DFT results

Q: What does MACE-MPA-0 (machine-learned potential) give for GeMgO6Ti2 (space group R3, rhombohedral) (remark: doubtful: it includes the strain energy of another functional's geometry)?
A: The formation energy referenced to the R-3 phases of GeTiO3 and MgTiO3 is 99.31 meV atom⁻¹.